Relaxed structures from a DFT study of these cases:
- an O vacancy with added 2 F near the interface of monoclinic HfO2(001) on amorphous SiO2
- an O vacancy near the interface of monoclinic HfO2(001) on amorphous SiO2

They can include metastable forms and reference structures, such as a clean host or a free molecule. Learned potentials proposed many of the starting structures, and made any amorphous part.

A periodic cell (F2Hf50O177Si39, charge +2), relaxed in r2SCAN:
268
Lattice="11.4649 0 0 0.1224 11.5557 0 0 0 26.6217" pbc="T T T"
O 10.492 1.785 0.093
O 0.52 4.035 0.051
O 2.894 8.599 0.089
O 7.94 8.798 0.101
O 3.447 11.275 0.093
O 1.187 6.691 0.213
O 6.141 4.117 0.289
O 2.788 2.248 0.513
O 9.65 5.269 0.53
O 0.603 9.266 0.507
O 7.465 0.202 0.624
Hf 5.69 11.361 0.644
O 5.472 6.955 0.765
Hf 3.557 6.738 0.935
Hf 10.002 8.982 0.953
Hf 0.783 2.197 1.202
Hf 7.753 4.465 1.213
Hf 9.133 0.754 1.385
Hf 4.718 3.152 1.36
Hf 2.409 10.056 1.541
Hf 0.135 5.549 1.569
Hf 6.828 7.966 1.66
O 1.188 0.271 1.777
O 8.302 2.658 1.794
O 3.597 4.858 1.753
O 5.834 9.692 1.877
O 10.641 7.327 2.006
O 5.476 1.421 2.363
O 10.139 10.661 2.402
O 0.918 3.74 2.538
O 7.755 6.137 2.454
O 3.288 8.319 2.577
O 10.818 1.722 2.732
O 8.616 8.646 2.718
O 6.297 4.003 2.807
O 1.666 6.246 2.842
O 3.846 10.934 2.795
O 3.549 2.821 3.243
O 10.335 5.091 3.238
O 8.153 0.534 3.286
O 1.255 9.703 3.301
O 5.902 7.56 3.501
Hf 0.337 11.523 3.637
Hf 7.141 2.265 3.65
Hf 2.623 4.587 3.68
Hf 9.5 6.944 3.689
Hf 4.834 9.317 3.735
Hf 3.976 1.021 4.014
Hf 10.863 3.322 4.129
Hf 6.324 5.664 4.139
Hf 1.773 7.897 4.133
Hf 8.674 10.275 4.079
O 1.938 0.763 4.414
O 6.654 10.021 4.447
O 8.853 3.023 4.491
O 4.322 5.384 4.463
O 11.227 7.541 4.582
O 5.867 1.284 5.034
O 1.308 3.596 5.103
O 8.219 5.904 5.106
O 10.557 10.51 5.063
O 3.65 8.218 5.173
O 11.144 1.439 5.329
O 6.591 3.756 5.367
O 2.062 6.04 5.429
O 8.941 8.363 5.374
O 4.364 10.678 5.37
O 3.6 1.99 5.936
O 8.287 11.272 5.928
O 10.499 4.36 5.964
O 1.382 8.899 6.01
O 5.964 6.56 6.057
Hf 1.593 1.702 6.263
Hf 8.477 4.045 6.306
Hf 3.942 6.342 6.344
Hf 10.847 8.601 6.337
Hf 6.286 10.948 6.271
Hf 9.908 0.401 6.685
Hf 5.33 2.725 6.683
Hf 0.766 5.032 6.76
Hf 7.701 7.333 6.759
Hf 3.127 9.627 6.758
O 2.098 11.379 7.043
O 8.972 2.225 7.117
O 4.341 4.5 7.118
O 6.699 9.104 7.099
O 11.32 6.83 7.253
O 6.221 1.033 7.656
O 1.662 3.337 7.711
O 10.897 10.264 7.678
O 8.57 5.652 7.753
O 4.001 7.923 7.786
O 0.1 1.284 7.94
O 4.781 10.511 7.946
O 7.014 3.626 7.968
O 9.359 8.191 8.034
O 2.438 5.906 8.053
O 8.835 0.086 8.507
O 4.341 2.44 8.572
O 11.18 4.7 8.658
O 6.66 7.038 8.7
O 2.091 9.302 8.729
Hf 7.914 1.875 8.871
Hf 3.33 4.162 8.93
Hf 5.677 8.805 8.923
Hf 1.086 11.102 8.876
Hf 10.239 6.503 9.054
Hf 4.72 0.588 9.268
Hf 0.164 2.86 9.344
Hf 9.389 9.848 9.32
Hf 7.108 5.196 9.381
Hf 2.463 7.443 9.417
O 2.709 0.332 9.595
O 7.409 9.572 9.702
O 9.639 2.427 9.871
O 5.063 4.93 9.85
O 0.485 7.165 9.991
O 6.602 0.862 10.259
O 2.059 3.096 10.285
O 8.962 5.359 10.344
O 11.274 10.079 10.27
O 0.463 0.963 10.522
O 7.317 3.313 10.505
O 4.35 7.773 10.456
O 5.191 10.242 10.51
O 2.761 5.579 10.649
O 9.573 7.946 10.753
O 4.33 1.539 11.126
O 8.99 11.018 11.098
O 11.292 3.759 11.304
Hf 2.328 1.148 11.498
O 6.694 6.119 11.522
O 2.072 8.51 11.545
Hf 9.214 3.653 11.552
Hf 4.712 5.916 11.614
Hf 7.11 10.535 11.558
Hf 11.302 8.409 11.741
Hf 6.133 2.236 11.778
Hf 10.605 0.101 11.858
Hf 1.62 4.447 11.952
Hf 4.085 9.46 11.987
O 2.873 10.905 12.107
Hf 8.296 7.067 12.424
O 7.417 8.805 12.377
O 4.95 3.894 12.487
O 1.639 7.488 12.523
O 9.643 1.716 12.834
O 10.855 9.977 12.793
O 7.217 0.73 12.881
O 2.548 2.845 12.877
O 7.62 3.145 13.014
O 9.444 5.022 12.982
O 0.796 0.706 13.114
O 4.18 7.75 13.145
O 5.451 10.594 13.09
O 3.191 5.52 13.213
O 10.394 7.245 13.261
O 0.637 5.324 13.395
O 4.834 1.659 13.628
Si 4.002 3.104 13.579
Si 8.236 1.784 13.667
Si 2.84 7.018 13.693
Si 10.619 5.702 13.87
Si 5.053 0.125 14.273
O 7.915 6.831 14.346
O 1.367 9.914 14.414
Si 0.807 11.455 14.513
F 10.744 11.514 14.937
O 3.833 11.189 14.968
O 3.84 3.588 15.063
O 2.287 7.536 15.103
O 8.148 1.775 15.279
O 6.12 0.287 15.442
O 10.537 5.16 15.392
Si 1.601 8.92 15.681
O 1.489 0.541 15.771
Si 8.143 7.296 15.867
O 9.108 8.626 15.882
Si 6.853 1.477 16.268
Si 2.922 11.282 16.305
O 5.951 2.833 16.411
O 0.197 8.635 16.361
Si 4.573 3.711 16.505
O 6.745 7.667 16.538
O 4.707 5.304 16.723
O 2.554 9.747 16.699
O 8.811 6.178 16.852
Si 10.252 5.452 16.986
Si 10.222 8.984 16.982
O 0.087 6.316 17.412
O 3.52 0.51 17.495
O 3.54 3.132 17.589
O 10.23 10.471 17.582
O 7.164 0.877 17.724
O 4.555 7.845 17.706
O 6.509 9.899 17.807
Si 4.155 6.277 17.921
Si 6.109 8.339 17.851
O 2.568 6.164 18.077
O 10.166 4.333 18.187
F 9.873 8.099 18.255
Si 3.137 1.808 18.415
O 1.567 1.758 18.742
Si 1.097 6.427 18.672
Si 7.046 11.139 18.711
O 4.926 5.723 19.225
Si 10.065 10.818 19.175
O 6.619 7.75 19.28
O 10.721 0.639 19.411
O 1.051 7.868 19.385
O 8.466 10.883 19.453
O 4.027 1.781 19.738
Si 10.788 4.357 19.732
O 0.637 5.303 19.727
O 5.872 11.337 19.793
Si 0.485 1.534 19.937
Si 6.098 6.439 20.077
O 10.779 9.724 20.129
O 11.266 2.935 20.281
O 7.321 5.428 20.308
Si 0.715 8.989 20.482
O 1.946 10.062 20.457
Si 4.855 0.774 20.692
O 9.754 4.894 20.848
O 1.247 0.919 21.235
O 5.941 1.65 21.491
Si 8.306 5.005 21.519
O 5.426 6.78 21.516
Si 2.278 11.17 21.608
O 3.866 11.537 21.588
O 5.224 4.124 21.971
O 0.607 8.422 22.004
O 7.771 3.577 22.134
Si 6.283 2.955 22.359
Si 5.025 5.622 22.571
O 8.282 6.167 22.676
O 1.777 10.526 23.033
O 3.533 5.744 23.112
Si 0.786 9.255 23.385
O 6.072 2.428 23.889
O 6.002 5.741 23.86
O 10.816 9.742 23.935
Si 7.38 6.542 23.985
O 10.144 0.632 24.309
O 7.086 8.101 24.259
O 11.213 2.937 24.409
O 1.71 4.601 24.376
O 8.306 10.332 24.476
O 3.543 1.37 24.582
Si 3.217 5.103 24.568
O 1.353 8.319 24.582
O 10.715 5.462 24.752
Si 9.834 10.692 24.775
Si 4.822 2.372 24.887
O 4.143 3.825 24.963
Si 0.32 4.304 25.057
Si 11.088 1.556 25.188
O 8.143 5.973 25.31
Si 7.281 9.357 25.272
O 1.129 1.036 25.671
O 3.455 6.163 25.71
O 5.956 10.161 25.696
Si 9.686 6.172 25.767
Si 2.764 1.045 25.967
O 10.144 7.682 26.002
Si 1.395 8.168 26.181
O 5.23 1.772 26.363
O 9.987 10.712 26.403

A periodic cell (F2Hf50O177Si39, charge +3, net moment 1 μB), relaxed in r2SCAN:
268
Lattice="11.4649 0 0 0.1224 11.5557 0 0 0 26.6217" pbc="T T T"
O 0.517 4.056 0.036
O 10.511 1.779 0.096
O 1.25 6.703 0.133
O 2.912 8.627 0.105
O 7.951 8.774 0.115
O 3.441 11.299 0.054
O 6.187 4.149 0.29
O 2.772 2.257 0.514
O 9.649 5.257 0.503
O 0.595 9.27 0.457
O 7.378 0.265 0.665
O 5.347 6.991 0.736
Hf 5.488 11.368 0.826
Hf 9.993 8.947 0.977
Hf 3.464 6.786 1.133
Hf 0.797 2.194 1.2
Hf 7.796 4.418 1.23
Hf 9.224 0.723 1.423
Hf 4.759 3.182 1.38
Hf 0.109 5.506 1.588
Hf 6.804 7.89 1.641
Hf 2.374 10.073 1.553
O 3.629 4.856 1.746
O 1.182 0.269 1.763
O 8.3 2.574 1.757
O 5.884 9.651 1.888
O 10.685 7.305 1.992
O 5.507 1.387 2.341
O 7.744 6.104 2.431
O 10.166 10.617 2.406
O 0.919 3.723 2.536
O 3.287 8.333 2.587
O 10.797 1.685 2.716
O 8.621 8.598 2.702
O 3.934 10.951 2.671
O 6.322 3.946 2.807
O 1.729 6.244 2.761
O 8.152 0.483 3.245
O 3.59 2.814 3.229
O 10.332 5.06 3.195
O 1.272 9.703 3.283
O 5.883 7.518 3.469
Hf 7.17 2.231 3.687
Hf 2.635 4.563 3.705
Hf 9.502 6.929 3.71
Hf 0.345 11.516 3.678
Hf 4.87 9.3 3.751
Hf 3.983 1.015 4.042
Hf 8.679 10.236 4.104
Hf 10.875 3.298 4.165
Hf 6.332 5.625 4.168
Hf 1.771 7.887 4.169
O 1.959 0.738 4.392
O 8.871 2.991 4.477
O 4.33 5.351 4.457
O 6.668 9.975 4.455
O 11.234 7.508 4.566
O 5.879 1.273 5.018
O 1.329 3.588 5.089
O 8.237 5.891 5.085
O 10.563 10.508 5.053
O 3.662 8.213 5.158
O 11.169 1.43 5.319
O 4.375 10.686 5.322
O 6.618 3.742 5.369
O 2.071 6.038 5.396
O 8.96 8.35 5.359
O 3.61 1.994 5.904
O 10.511 4.352 5.937
O 8.288 11.267 5.904
O 5.97 6.549 6.035
O 1.376 8.915 5.953
Hf 1.606 1.698 6.295
Hf 8.487 4.029 6.345
Hf 6.289 10.93 6.299
Hf 3.943 6.328 6.374
Hf 10.849 8.585 6.364
Hf 9.908 0.385 6.717
Hf 5.338 2.719 6.714
Hf 0.777 5.029 6.794
Hf 7.703 7.318 6.787
Hf 3.126 9.62 6.764
O 2.135 11.397 7.036
O 8.982 2.211 7.113
O 4.371 4.498 7.122
O 6.719 9.097 7.096
O 11.337 6.828 7.244
O 6.221 1.014 7.646
O 1.664 3.316 7.697
O 8.574 5.628 7.74
O 10.896 10.243 7.659
O 4.011 7.916 7.765
O 0.107 1.261 7.935
O 4.786 10.492 7.927
O 7.02 3.599 7.976
O 2.451 5.884 8.04
O 9.36 8.17 8.024
O 8.829 0.058 8.501
O 4.306 2.412 8.539
O 11.174 4.683 8.625
O 2.045 9.277 8.585
O 6.67 7.02 8.674
Hf 7.919 1.854 8.902
Hf 5.678 8.788 8.95
Hf 1.087 11.093 8.891
Hf 3.347 4.174 8.967
Hf 10.242 6.498 9.087
Hf 4.711 0.577 9.29
Hf 0.169 2.859 9.367
Hf 7.104 5.188 9.424
Hf 9.384 9.811 9.366
Hf 2.475 7.485 9.452
O 2.714 0.241 9.65
O 7.399 9.537 9.723
O 9.647 2.41 9.859
O 5.08 4.897 9.863
O 0.512 7.093 9.972
O 11.276 10.092 10.242
O 6.594 0.848 10.252
O 2.059 3.124 10.281
O 8.977 5.345 10.341
O 4.401 7.74 10.409
O 0.471 0.966 10.526
O 7.334 3.292 10.511
O 5.166 10.23 10.516
O 2.802 5.59 10.655
O 9.642 7.934 10.726
O 4.322 1.583 11.087
O 8.98 10.994 11.109
O 2.096 8.774 11.188
O 11.292 3.781 11.28
Hf 2.323 1.166 11.535
O 6.716 6.117 11.503
Hf 9.223 3.627 11.571
Hf 7.086 10.506 11.602
Hf 4.715 5.929 11.655
Hf 11.456 8.37 11.743
Hf 6.127 2.225 11.792
Hf 10.614 0.062 11.859
Hf 3.972 9.457 11.945
Hf 1.622 4.493 11.98
O 2.972 11.04 12.294
Hf 8.348 7.055 12.435
O 7.492 8.8 12.394
O 4.97 3.895 12.5
O 1.541 7.333 12.665
O 9.638 1.706 12.81
O 10.921 9.937 12.767
O 7.218 0.716 12.876
O 2.553 2.869 12.865
O 7.614 3.127 13.019
O 9.414 4.988 12.999
O 0.771 0.721 13.114
O 4.144 7.729 13.065
O 5.452 10.56 13.097
O 3.209 5.498 13.246
O 10.422 7.178 13.23
O 0.592 5.13 13.499
O 4.813 1.644 13.606
Si 4.003 3.111 13.584
Si 8.24 1.768 13.664
Si 2.795 7.014 13.683
Si 10.598 5.65 13.9
Si 5.042 0.104 14.266
O 7.931 6.838 14.354
O 1.405 9.929 14.424
Si 0.823 11.462 14.514
F 10.753 11.485 14.923
O 3.858 11.179 15.031
O 3.842 3.57 15.075
O 2.392 7.571 15.143
O 8.171 1.771 15.275
O 6.129 0.311 15.416
O 10.446 5.162 15.432
Si 1.637 8.927 15.688
O 1.497 0.571 15.764
Si 8.131 7.33 15.872
O 9.114 8.646 15.876
Si 6.859 1.492 16.249
O 0.213 8.612 16.327
Si 2.914 11.305 16.334
O 5.974 2.86 16.397
Si 4.591 3.727 16.503
O 6.728 7.734 16.522
O 4.713 5.322 16.724
O 2.521 9.782 16.748
O 8.763 6.227 16.901
Si 10.192 5.476 17.02
Si 10.25 8.998 16.954
O 11.515 6.314 17.428
O 3.483 0.538 17.541
O 10.275 10.491 17.547
O 3.572 3.163 17.608
O 7.155 0.903 17.714
O 4.525 7.859 17.693
Si 6.07 8.377 17.837
O 6.444 9.944 17.824
Si 4.128 6.292 17.906
O 2.542 6.163 18.071
O 10.102 4.365 18.233
F 9.896 8.14 18.248
Si 3.128 1.857 18.431
Si 1.074 6.43 18.672
Si 7.038 11.173 18.703
O 1.555 1.863 18.759
Si 10.073 10.848 19.129
O 4.881 5.758 19.238
O 6.575 7.791 19.277
O 10.719 0.676 19.375
O 1.044 7.873 19.393
O 8.474 10.893 19.407
O 0.612 5.319 19.745
O 4.011 1.822 19.766
Si 10.75 4.389 19.759
O 5.907 11.407 19.828
Si 0.459 1.586 19.926
Si 6.05 6.488 20.073
O 10.783 9.771 20.112
O 11.208 2.961 20.319
O 7.276 5.484 20.33
Si 0.705 9.018 20.457
O 1.95 10.075 20.456
Si 4.848 0.817 20.705
O 9.729 4.949 20.887
O 1.228 0.947 21.216
Si 8.273 5.074 21.528
O 5.379 6.822 21.529
O 3.734 0.008 21.593
O 5.895 1.697 21.561
Si 2.268 11.207 21.581
O 5.153 4.168 22.027
O 0.572 8.469 21.997
O 7.724 3.659 22.164
Si 6.248 3.018 22.386
Si 4.995 5.679 22.593
O 8.238 6.248 22.687
O 1.756 10.582 23.023
O 3.516 5.827 23.199
Si 0.795 9.298 23.361
O 6.073 2.533 23.943
O 5.964 5.792 23.891
Si 7.339 6.601 23.994
O 10.852 9.738 24.032
O 10.127 0.624 24.327
O 1.667 4.552 24.335
O 6.981 8.148 24.313
O 11.153 2.937 24.406
O 1.425 8.352 24.532
O 8.31 10.309 24.475
O 3.547 1.464 24.578
Si 3.143 5.08 24.57
O 10.698 5.474 24.729
Si 9.824 10.691 24.795
Si 4.833 2.438 24.934
Si 0.271 4.296 25.04
O 4.131 3.906 25.072
Si 11.083 1.554 25.18
O 8.125 6.041 25.312
Si 7.282 9.382 25.315
O 1.132 1.047 25.639
O 3.188 6.173 25.793
Si 9.672 6.181 25.751
O 6.042 10.287 25.822
Si 2.761 1.086 25.941
O 10.178 7.672 26.012
Si 1.441 8.229 26.121
O 5.209 1.807 26.402
O 9.885 10.743 26.451

A periodic cell (F2Hf50O177Si39), relaxed in r2SCAN:
268
Lattice="11.4649 0 0 0.1224 11.5557 0 0 0 26.6217" pbc="T T T"
O 10.493 1.863 0.105
O 0.538 4.107 0.057
O 2.903 8.666 0.147
O 7.942 8.854 0.115
O 3.456 11.344 0.097
O 1.18 6.76 0.227
O 6.154 4.18 0.287
O 2.789 2.32 0.51
O 9.653 5.328 0.534
O 7.467 0.269 0.625
O 0.601 9.341 0.552
Hf 5.693 11.426 0.664
O 5.457 7.018 0.803
Hf 3.543 6.795 0.999
Hf 10.001 9.046 0.988
Hf 0.784 2.262 1.222
Hf 7.755 4.525 1.232
Hf 9.132 0.819 1.409
Hf 4.73 3.21 1.368
Hf 0.136 5.611 1.59
Hf 2.42 10.134 1.581
Hf 6.824 8.026 1.687
O 1.202 0.349 1.789
O 8.305 2.717 1.795
O 3.61 4.903 1.759
O 5.841 9.76 1.885
O 10.636 7.386 2.011
O 5.479 1.475 2.347
O 10.137 10.723 2.413
O 0.918 3.802 2.545
O 7.756 6.198 2.461
O 3.299 8.386 2.608
O 10.816 1.782 2.735
O 8.618 8.707 2.733
O 6.295 4.059 2.807
O 1.697 6.307 2.817
O 3.859 10.998 2.805
O 3.553 2.877 3.238
O 10.343 5.157 3.243
O 8.155 0.598 3.3
O 1.251 9.773 3.292
O 5.912 7.627 3.521
Hf 0.211 0.037 3.662
Hf 7.14 2.332 3.676
Hf 2.629 4.644 3.698
Hf 9.5 7.007 3.718
Hf 4.843 9.384 3.769
Hf 3.976 1.086 4.039
Hf 1.781 7.965 4.145
Hf 8.67 10.338 4.112
Hf 10.863 3.385 4.152
Hf 6.324 5.72 4.166
O 1.938 0.814 4.422
O 8.852 3.096 4.477
O 4.324 5.443 4.463
O 6.659 10.082 4.456
O 11.232 7.596 4.575
O 5.87 1.348 5.032
O 1.315 3.67 5.098
O 8.223 5.965 5.11
O 10.556 10.585 5.071
O 3.657 8.282 5.186
O 11.143 1.502 5.327
O 6.591 3.811 5.364
O 2.068 6.119 5.407
O 8.954 8.424 5.387
O 4.376 10.755 5.373
O 3.595 2.066 5.917
O 1.368 9.017 5.933
O 10.5 4.409 5.963
O 8.285 11.304 5.96
O 5.965 6.605 6.067
Hf 1.587 1.768 6.285
Hf 8.474 4.092 6.326
Hf 6.281 10.991 6.312
Hf 3.934 6.395 6.374
Hf 10.855 8.667 6.353
Hf 9.907 0.455 6.723
Hf 5.323 2.772 6.709
Hf 0.775 5.114 6.771
Hf 7.701 7.388 6.792
Hf 3.107 9.69 6.77
O 8.93 2.247 7.074
O 4.342 4.544 7.106
O 6.698 9.154 7.099
O 2.147 11.485 7.075
O 11.334 6.916 7.239
O 6.208 1.075 7.655
O 1.647 3.399 7.702
O 8.584 5.691 7.75
O 10.889 10.305 7.694
O 4.011 7.988 7.788
O 0.098 1.332 7.912
O 7.01 3.669 7.955
O 2.45 5.964 8.021
O 4.78 10.548 7.971
O 9.353 8.235 8.066
O 1.996 9.326 8.529
O 8.876 0.144 8.576
O 4.283 2.449 8.564
O 11.178 4.794 8.601
O 6.683 7.092 8.686
Hf 7.894 1.921 8.88
Hf 3.323 4.239 8.941
Hf 1.061 11.145 8.892
Hf 5.673 8.849 8.97
Hf 10.248 6.572 9.077
Hf 4.7 0.617 9.32
Hf 0.129 2.955 9.328
Hf 7.124 5.249 9.393
Hf 2.532 7.582 9.448
Hf 9.404 9.872 9.408
O 2.685 0.242 9.718
O 9.605 2.604 9.745
O 7.397 9.611 9.718
O 5.103 4.949 9.775
O 0.546 7.16 9.977
O 6.604 0.87 10.234
O 2.03 3.161 10.285
O 11.298 10.143 10.324
O 8.963 5.506 10.362
O 4.443 7.761 10.406
O 0.369 1.067 10.462
O 7.318 3.358 10.501
O 2.831 5.605 10.588
O 5.108 10.229 10.584
O 9.736 8.013 10.796
O 4.318 1.547 11.131
O 2.172 8.857 11.118
O 11.257 3.951 11.188
O 9.018 10.886 11.212
Hf 2.267 1.33 11.452
O 6.737 6.133 11.485
Hf 9.184 3.686 11.566
Hf 4.748 5.899 11.579
Hf 7.046 10.487 11.623
Hf 0.194 8.286 11.722
Hf 6.187 2.22 11.811
Hf 10.623 0.124 11.901
Hf 1.542 4.61 11.989
Hf 3.88 9.388 12.018
O 5.074 3.897 12.408
Hf 8.411 7.057 12.351
O 7.448 8.762 12.37
O 9.734 1.91 12.518
O 1.526 6.856 12.545
O 2.839 11.108 12.492
O 7.198 0.68 12.807
O 2.583 2.935 12.811
O 0.819 0.826 12.939
O 0.161 10.078 12.908
O 7.707 2.99 13.007
O 9.352 5.065 13.013
O 4.114 7.57 12.977
O 5.388 10.573 13.113
O 3.312 5.295 13.196
O 10.534 7.176 13.193
Si 4.033 3.229 13.5
Si 8.439 1.545 13.588
O 4.846 1.712 13.612
O 0.464 4.813 13.613
Si 2.783 6.783 13.573
Si 1.518 10.9 13.559
F 9.32 0.05 13.752
Si 10.595 5.645 13.903
O 2.24 9.305 13.924
Si 5.105 0.175 14.247
O 8.03 6.916 14.326
O 3.999 3.667 15.01
O 2.405 7.101 15.117
O 1.515 11.38 15.145
O 8.266 1.812 15.223
O 4 11.311 15.161
O 6.281 0.283 15.326
Si 1.845 8.612 15.372
O 10.387 5.39 15.487
O 0.258 8.68 15.629
O 9.098 8.875 15.697
Si 8.17 7.534 15.791
F 10.5 11.019 15.846
Si 2.765 11.031 16.121
Si 6.995 1.452 16.181
Si 10.463 9.502 16.241
O 6.022 2.751 16.441
O 6.717 7.879 16.384
Si 4.629 3.589 16.479
O 2.62 9.453 16.512
O 4.761 5.135 16.918
O 8.81 6.614 16.993
Si 10.146 5.714 17.051
O 3.474 2.886 17.352
O 2.823 0.292 17.471
O 7.272 0.801 17.647
O 11.447 6.539 17.571
O 4.517 7.725 17.625
Si 6.021 8.351 17.749
O 10.524 9.53 17.844
O 6.268 9.945 17.808
Si 4.109 6.186 17.969
O 9.973 4.496 18.143
O 2.513 6.053 18.097
Si 2.908 1.697 18.258
Si 7.072 11.092 18.633
O 1.399 1.987 18.723
Si 1.063 6.312 18.753
Si 10.131 10.406 19.143
O 10.814 0.26 19.164
O 6.579 7.76 19.171
O 8.52 10.616 19.215
O 4.814 5.794 19.37
O 3.94 1.573 19.472
Si 10.626 4.255 19.642
O 0.59 5.031 19.63
O 1.09 7.629 19.669
Si 0.301 1.424 19.772
O 6.046 11.411 19.848
O 10.815 2.702 20.042
Si 6.066 6.523 20.079
O 7.3 5.516 20.291
O 10.696 9.496 20.36
O 1.863 9.974 20.468
Si 4.8 0.769 20.565
Si 0.697 8.841 20.629
O 9.719 4.864 20.84
O 1.123 0.879 21.082
O 5.698 1.815 21.39
Si 8.264 5.031 21.496
O 5.481 6.923 21.549
Si 2.196 11.174 21.52
O 3.792 11.533 21.458
O 5.165 4.279 21.978
O 7.676 3.606 22.066
O 0.666 8.362 22.174
Si 6.164 3.043 22.301
Si 5.022 5.773 22.597
O 8.279 6.178 22.669
O 1.735 10.614 22.997
O 3.538 5.917 23.155
Si 0.802 9.333 23.454
O 6.008 2.468 23.819
O 6.005 5.84 23.883
Si 7.404 6.606 23.985
O 10.82 9.816 23.971
O 7.134 8.173 24.249
O 10.142 0.708 24.328
O 11.24 3.004 24.419
O 1.719 4.694 24.369
O 8.31 10.41 24.496
O 3.51 1.447 24.579
Si 3.222 5.206 24.587
O 1.404 8.453 24.658
O 10.726 5.53 24.762
Si 9.836 10.769 24.806
Si 4.797 2.442 24.869
O 4.147 3.91 24.922
Si 0.339 4.378 25.068
Si 11.094 1.629 25.207
O 8.163 6.036 25.305
Si 7.291 9.42 25.289
O 1.125 1.083 25.682
O 5.96 10.215 25.703
O 3.453 6.224 25.762
Si 9.7 6.242 25.782
Si 2.76 1.11 25.979
O 10.15 7.754 26.013
Si 1.404 8.249 26.244
O 5.228 1.844 26.337
O 9.991 10.784 26.427
